DFT results

At the DFT-PBEsol level, K3HCl2 in P-3m1 (uniaxial [11-20] strain of +1.5%) shows an ε(0) of 6.4.
According to DFT-PBEsol, Al2SbAs in P-4m2 (1 + 1 superlattice) (remark: doubtful) has an ε(0) of 12.8.
According to DFT-r2SCAN, K2HfH6 in P-62m has an ε(0) of 6.9.
At the DFT-r2SCAN level, NaZn2AlSe3S in Cm shows an ε(0) of 8.3.
At the DFT-r2SCAN level, CsAg2RhF6 in R-3 (uniaxial [11-20] strain of +0.8%) shows an ε(0) of 6.4.
At the DFT-r2SCAN level, SiO2 in P21/c (+0.75% biaxial strain in the (100) plane) shows an ε(0) of 3.8. Experimentally, unstrained SiO2 (amorphous, fused silica) has a static permittivity of 3.75 (293 K).
At the DFT-PBEsol level, FrNa2TaO4 in I-42m shows an ε(0) of 7.1.
According to DFT-PBEsol, Ca2LaTaO6 in R-3 (under biaxial strain of +1.6% in the (0001) plane) has an ε(0) of 30.6. Experiment gives unstrained Ca2LaTaO6 (P21/c) a static permittivity of 23 (ceramic, at microwave frequency).